Simulation summary

Within mTASK, Al4Au2PtPdLa2 [Amm2] is found to have a calculated band-gap energy of 0.00 eV. B19 TiPt [Pmma] (+3% uniaxial strain along [010]) was studied in DFT-r2SCAN, where its N(E) within ~0.2 eV of EF equals 0.967 states/eV per atom, its mean Fermi speed equals 3.028 10⁵ m/s, its strain energy equals 12.88 meV atom⁻¹ and its applied uniaxial stress (σ > 0 for tension) equals 8.255 GPa. Within DFT-PBEsol, AlMn3Ta2 [P4/mmm] is found to have a ΔEf of -0.24 eV/atom. Within SevenNet-0 (machine-learned potential), BiInNiPd [P4mm] is found to have a ΔEf of -0.06 eV/atom. Pb3SnMg2Fe6 [Imm2] (external pressure of 9 GPa) was studied in DFT-r2SCAN, where its calculated band-gap energy equals 0.00 eV. MgSn4S5 [I4/m] was studied in MACE-MPA-0 (machine-learned potential), where its atomic volume equals 24.3 Å^3/atom. Within DFT-r2SCAN, SnMgLi2S4 [I-4] is found to have a hole effective mass (harmonic mean over directions) of 0.851 m₀. Within DFT-PBEsol, anti-CdCl2-type Cs2O is found to have a low-frequency dielectric constant of 11.6. Within SevenNet-0 (machine-learned potential), ZnCd2Se2Te [I-4m2] is found to have a modulus of rigidity (Hill average) of 13.92 GPa, a Young's modulus (Voigt–Reuss–Hill average) of 37.78 GPa, an elastic tensor component C11 of 64.24 GPa, an elastic tensor component C12 of 26.48 GPa, an elastic tensor component C13 of 38.70 GPa and an elastic tensor component C33 of 61.33 GPa. CdMg5SSe5 [P3m1] was studied in DFT-HSE06, where its ΔEf equals -1.32 eV/atom. Within MACE-MPA-0 (machine-learned potential), TaAu3Te4 [P-42m] (remark: doubtful: it relaxed to a cell whose proportions differ from the given one's by over 8%) is found to have a ΔEf of -0.12 eV/atom. Ir2CuAl4 [R-3m] was studied in DFT-r2SCAN, where its N(E) within ~0.2 eV of EF equals 0.236 states/eV per atom. TaCu2LiSeS3 [Imm2] was studied in DFT-r2SCAN, where its me* equals 1.06 m₀. CsRbAg2Br6 [P4/mmm] (P4/mmm order with 67% unlike pairs) was studied in TM, where its N(E) within ~0.4 eV of EF equals 0.256 states/eV per atom. PbNb2 [I4/mmm] was studied in RPA@r²SCAN, where its ΔEf equals 0.04 eV/atom. Within DFT-r2SCAN, AgSbS2 [R-3m] is found to have a ΔEf of -0.20 eV/atom. As measured, AgSbS2 (phase not stated) has a formation enthalpy of -103 kJ/mol (298 K, EMF).